DFT results

* a-C:H with 36 at.% H (modeled as C$_{96}$H$_{54}$), one Kr atom, at one cell's bottleneck, in a ring of 17 C atoms, centred 1.51 Å from the nearest atom of the undisturbed glass, closest contact Kr to H 2.21 Å: PBE0-D3(BJ) on r2SCAN+rVV10 geometries (remark: not checked against measurements; the glass is a bond-switching model) overall permeation barrier along the optimal minimum-energy path (MEP) through the glass, referenced to the isolated gas species 3.15 eV, bottleneck energy of the easiest diffusion path through the glass, relative to the most stable site 3.02 eV
* the aqueous oxidation of the Si-H bond of Si(SiH3)(OH)2-H (a cluster model of silicon) by HO2⁻, 3 further explicit waters, etchant at 1 mol/L, multistep oxidation: B3LYP-D4/C-PCM (remark: this method missed its lab check) free energy rise between the two structures that determine the ωB97M-V barrier (25 °C) 59.6 kJ mol⁻¹
* clean (0001) face of Al$_{2}$O$_{3}$ in the alpha phase, Al atom (in C4H10AlO; bonded to O and C, and to 3 O of the surface) of reacted AlMe2(OiPr) (split into C4H10AlO (on Al and O) and CH3 (on Al)), coverage 0.73 per nm²: PBEsol ΔSCF on r2SCAN+rVV10 geometries (remark: its lab check passed, but had no case like this; other products may be lower) XPS chemical shift of Al 2p3/2 from the substrate component 1.28 eV
* gas-phase reaction Al(CF$_{3}$)$_{2}$⁻ → Al(CF$_{3}$)⁻ + CF$_{3}$: ωB97M-V//ωB97X-D3(BJ) (remark: not checked against measurements) dissociation energy at 0 K 3.71 eV
* Si-I, Re interstitial, charge 0, spin 1/2, about D2 symmetry, nucleus: Si with 4 Si at 2.35 to 2.36 Å, 4.5 Å from the atom with the most spin, mean of 4 alike, the lower in isotropic coupling's size of 2 such: r2SCAN on HSE06 geometries (remark: sensitive to the k-mesh) atomic spin population (Voronoi partitioning) 0.005 electrons
* atomic fluorine adsorbed on the clean (0001) facet of Co, coverage 1.19 per nm²: r2SCAN+rVV10 (remark: this method missed its lab check) binding energy to the surface (negative if bound) -4.55 eV, adsorption energy referenced to half a gas-phase F$_{2}$ molecule -3.69 eV
* the gas-phase dissociative ionization e⁻ + [MgBr2]2 → MgBr2⁺ + MgBr2 + 2 e⁻: PBE0-D3(BJ)//ωB97X-D3(BJ) (remark: not checked against measurements) 0 K thermochemical threshold energy 11.90 eV
* isolated Mo⁰–Sn⁰ atom pair, lowest electronic state found, spin-unrestricted: scalar-relativistic CCSD(T) (remark: less sure, as one determinant describes the pair poorly; unlike r2SCAN's) twice the total spin projection (2S_z) at 1.5 Å 2
* rock salt Al0.75Sc0.25N with Lu on 2.08% of the cation sites, stress-free, one quasi-random Al35Sc12LuN48 cell: HSE06 on r2SCAN+rVV10 geometries (remark: this method missed its lab check) calculated electronic band gap (counting any defect levels) 2.70 eV
* clean amorphous InGaZnO$_{4}$ surface, surface Ga atom (bonded to 3 O, and to N of the adsorbate; 1.1 Å below the adsorbate-free surface's top heavy atom) beside reacted SiH3(NiPr2) (split into C6H16NSi (on Ga and O) and H (on Zn)), coverage 0.86 per nm²: HSE06 ΔSCF on r2SCAN+rVV10 geometries (remark: its lab check passed, but had no case like this; one small patch, and a learned potential made the glass; other products may be lower) XPS chemical shift of Ga 2p3/2 from the substrate component 1.01 eV
* ligand-exchange equilibrium [Ru(H$_{2}$O)$_{6}$]³⁺ + CO$_{3}$²⁻ ⇄ [Ru(HCO$_{3}$)(OH)(H$_{2}$O)$_{4}$]⁺ + H$_{2}$O in aqueous medium, ligand, in any protonation state: carbonate: r2SCAN-D4/SMD//B3LYP-D4 with no outer waters (remark: the same calculation in ωB97M-V/SMD missed its lab check; the method's mean absolute error on like measurements is 8.8 log units) log10 of the complex formation constant at 25 °C 38.0
* In-doped Si$_{3}$Ge (P-4m2, 2.08% of Ge sites substituted, 2.5×10²⁰ cm⁻³), ordered alloy, periodic array of neutral dopants, at the undoped r2SCAN lattice, no spin-orbit coupling: DFT-r2SCAN (remark: the same calculation in HSE06 missed its lab check) optical effective mass along c of the undoped host in the rigid-band approximation at the same hole concentration 0.314 m_0, optical mass m*$_{opt}$ normal to c (undoped host, rigid bands, same hole concentration) 0.319 m_0
* an O vacancy in a stack of amorphous HfO2 between Ti3AlC(001) electrodes, 3.6 Å from the electrode's outer plane at interface 2, in the amorphous HfO2, at a site bonded to 3 Hf, 7.2×10¹³ per cm²: DFT-HSE06 (remark: one site in one model; includes a false magnetism of the electrode; only its sign was checked against measurements) Δφ$_{bn}$ (positive if EWF rises) -0.14 eV
* the gas-phase ligand exchange TiI4 + SiH2Cl2 → TiHI3 + SiHCl2I: transition-state theory with Eckart tunneling on r2SCAN-D4//ωB97X-D3(BJ) (remark: not checked against measurements) log₁₀[k$_{∞}$(100 °C)/(cm³ molec⁻¹ s⁻¹)] -30.3, log₁₀[k$_{∞}$(200 °C)/(cm³ molec⁻¹ s⁻¹)] -27.0, log₁₀[k$_{∞}$(300 °C)/(cm³ molec⁻¹ s⁻¹)] -24.8, log₁₀[k$_{∞}$(400 °C)/(cm³ molec⁻¹ s⁻¹)] -23.3
* free-standing (110) slab of monoclinic (P21/c) ZrO$_{2}$ with 8 cation layers, with 3 H2O taken up on each face per 39 Å² cell: r2SCAN+rVV10 (remark: not checked against measurements) d_1,2 (cation layers numbered from the surface, mean of both surfaces) 1.575 Å, d_2,3 (cation layers numbered from the surface, mean of both surfaces) 2.075 Å, d_3,4 (cation layers numbered from the surface, mean of both surfaces) 1.553 Å, d_4,5 (cation layers numbered from the surface, mean of both surfaces) 2.098 Å
* gaseous Ta(O)H, name: hydridooxotantalum: ωB97M-V//ωB97X-D3(BJ) (remark: not checked against measurements) vertical detachment energy of the anion 1.41 eV
* the aqueous cleavage of the Si-O bond of Si(CH3)-O at a corner of the cage Si4O6, whose other corners bear H (a cluster model of a low-k organosilicate) by HF with H3O⁺, 3 further explicit waters, etchant at 1 mol/L, its parts already together, an alternative to the lowest path found, direct path with no adduct: PBE0-D3(BJ)/SMD//B3LYP-D4 (remark: this method missed its lab check) Δ‡G at 25 °C (greatest increase from the reactants or any preceding local minimum) 80.9 kJ mol⁻¹
* bare W(110), reaction [C5H7O2]* + Ta(NMe2)5 → NMe2* + [C5H7O2]Ta(NMe2)4* (Ta(NMe2)5 = pentakis(dimethylamido)tantalum) at a full inhibitor layer of acetylacetone (enol) (bound by Hacac → C5H7O2* + ½ H2; 2.7 per nm²), less one molecule per cell,, 1.48 nm² cell, gas at 10 Pa: transition-state theory on optB88-vdW//r2SCAN+rVV10 (remark: not checked against measurements; from a constrained structure, not a true saddle; with estimated vibrations) log10 of the rate constant from the adsorbed state in s⁻¹ at 250 °C -22.5
* bare Ru(0001), bis(acetylacetonato)dicarbonylruthenium adsorbed on a full inhibitor layer of (dimethylamino)trimethylsilane (bound by SiMe3(NMe2) → SiC5H14N* + ½ H2; 1.9 per nm²), 1.57 nm² cell, gas at 10 Pa: transition-state theory on r2SCAN+rVV10 (remark: not checked against measurements; the inhibitors move aside, over an unknown barrier; with estimated vibrations) log₁₀ of the equilibrium fractional surface coverage of the undissociated molecule at 250 °C, reactions excluded -0.8
* bare, unpassivated (110) RuAl, surface Ru atom (bonded to 6 Al and 4 Ru, and to I of the adsorbate; 0.1 Å above the adsorbate-free surface's top heavy atom; one of 2 alike) beside reacted HI (split into I (on Ru) and H (on Ru)), coverage 1.00 per nm²: RPBE ΔSCF on r2SCAN+rVV10 geometries (remark: its lab check passed, but had no case like this; other products may be lower) XPS chemical shift of Ru 3d5/2 from the substrate component 0.03 eV
* reaction cyclo[CH2CH2CH2CH2CH2]* → cyclo[CH2CH2CH2CH2CH]* + H* on Si-terminated ZrSi2(021) (axes c < a < b): r2SCAN+rVV10//rev-vdW-DF2 (remark: not checked against measurements) reaction energy at infinite separation of the adsorbed species -0.90 eV
* Ca-doped polar orthorhombic HfO$_{2}$ (Pca2₁) with Ca on 3.12% of cation sites and charge-compensating vacancies on 1.56% of O sites, (001) film at 0% biaxial strain, one quasi-random Hf31CaO63 cell, uniform polarization reversal with oxygen crossing the cation planes, through Pbcm: r2SCAN+rVV10 volume per cation at the transition state 32.52 Å³, calculated electronic band gap (at the transition state) 3.80 eV
* gaseous MgBr(NH2), name: amidobromomagnesium: ωB97M-V without VV10//ωB97X-D3(BJ) permanent electric dipole moment 2.08 D
* Sc-substituted wurtzite GaN (33.3% cation-site substitution), (0001) film at +2% biaxial strain, one quasi-random Ga32Sc16N48 cell: r2SCAN+rVV10 (remark: not checked against measurements) ε$_{⊥}$^S (static, E ⊥ c) 11.12, static relative permittivity ε$_{r}$ along c at constant strain 14.83
* Al in Fm-3m, cleavage through a sheet of Te on Al sites in the (111) plane, 3.63 Te per nm² or 1 per 4 primitive cells of the plane, neutral cell, cut between atomic planes 2.30 Å apart: r2SCAN+rVV10 on r2SCAN geometries (remark: not checked against measurements; the guests' form in the crystal is probably only metastable) rigid ΔW$_{sep}$ per Te atom (doped minus pure crystal) -1.05 eV, critical stress σ$_{c}$ for rigid cleavage, estimated at the r²SCAN peak-stress opening 8.71 GPa, estimated change in peak cohesive stress (σ$_{max}$ − σ$_{max}$,pure)/σ$_{max}$,pure at the r2SCAN peak-traction opening -37.8 %
* fluorinated wurtzite ZnO(0001), with 5.6 bridging F per nm², etch step *ZnF2 + HCl(g) → *ZnF2-Cl + H (on 1 F) (HCl splitting its H-Cl bond), 1.08 nm² cell: HSE06-D3(BJ)//r2SCAN+rVV10 (remark: not checked against measurements; other bonds change too; the polar slab has an unscreened field; the product isn't quite the equation's) energy of reaction (infinitely separated reactants to product) -1.21 eV
* zinc-blende Ge$_{0.5}$Si$_{0.5}$ in F$\bar{4}$3m, La substitutional on Ge, in the growth that favours it most, with chemical potentials relative to the elements of -2.26 eV for La and 0 eV for Ge: r2SCAN with HSE06 band edges (remark: not converged with the cell's size; not checked against measurements) E$_{form}$ at the VBM (q = +1) 4.37 eV, E$_{form}$ at the VBM (q = 0) 4.68 eV, E$_{form}$ at the VBM (q = -1) 5.16 eV, energy of defect formation with the Fermi level at the gap centre 4.61 eV
* the aqueous conversion of [Hf(C3H2O4)2(H2O)3] (distorted pentagonal bipyramidal, singlet, ligand bound by 4 carboxyl O) to [Hf(C3H2O4)(C3H3O4)(OH)(H2O)2] (pentagonal bipyramidal, singlet, ligand bound by 4 carboxyl O, protonated at carboxyl O), balanced by liquid water; ligand, in any protonation state: malonate: ωB97M-V/SMD//B3LYP-D4 with no outer waters (remark: not checked against measurements) standard Gibbs energy change at 25 °C 4.1 kJ mol⁻¹
* β-Si$_{3}$N$_{4}$(0001) surface with 6.0 NH$_{2}$ and 6.0 NH groups per nm², C atom (in C5HF6O2, which has no bond to the surface; bonded to O and 2 C; one of 2 alike) of reacted hexafluoroacetylacetone (enol) (split into C5HF6O2 (with no bond to the surface) and H (on N)), coverage 0.67 per nm²: HSE06 ΔSCF on r2SCAN+rVV10 geometries (remark: its lab check passed, but had no case like this; other products may be lower; less sure, as electrons probably drifted into a level that the hole pulls down) C 1s core-electron binding energy (CEBE) from the adsorbate-free substrate's vacuum level on a scale anchored to one measured line 291.21 eV
* densified amorphous SiO2, one Ne atom, at one cell's lowest site, centred 2.63 Å from the nearest atom of the undisturbed glass, closest contact Ne to O 2.71 Å, at rest: r2SCAN+rVV10 (remark: the glass is a bond-switching model) highest harmonic frequency of the guest (host atoms fixed) 170 cm^-1, guest harm. vib. freq. (2nd highest, glass fixed) 120 cm^-1, ω$_{harm}$ of the guest (3rd highest mode, fixed host) 90 cm^-1
* the aqueous cleavage of the Si-O bond of Si(OSiH3)2(CH3)-OSiH3 (a cluster model of a low-k organosilicate) by water (helped by ethylenediamine), 3 further explicit waters, etchant at 1 mol/L, associative path: LC-ωPBE-D3(BJ)/SMD//B3LYP-D4 (remark: this method missed its lab check) complexation free energy at 25 °C (reactant complex minus separated reactants) 26.6 kJ mol⁻¹, first transition-state free energy with respect to infinitely separated reactants (silicon–oxygen bond formation and hydrogen transfer, 25 °C) 62.6 kJ mol⁻¹, relative Gibbs energy of the intermediate adduct (25 °C, separated reactants taken as zero) 39.8 kJ mol⁻¹, Gibbs free energy of TS2 (Si–O bond cleavage) relative to the separated reactants at 25 °C 55.4 kJ mol⁻¹, Gibbs free energy of the product complex relative to the separated reactants at 25 °C 13.4 kJ mol⁻¹
* one F atom replacing one O atom in amorphous In-Zn oxide (In:Zn atomic ratio 1:1), at an O site originally bonded to Zn at 1.95 Å, In at 2.05 Å, In at 2.11 Å: DD-PBE0 (remark: a learned potential made the glass; not checked against measurements; one site in one model) ΔE for filling V_O with ½F$_{2}$ (q = 0 → +1, E$_{F}$ = E$_{CBM}$, negative if favorable) -4.12 eV, ΔE for filling V_O with ½F$_{2}$ (q = +2 → +1, E$_{F}$ = E$_{CBM}$, negative if favorable) -4.66 eV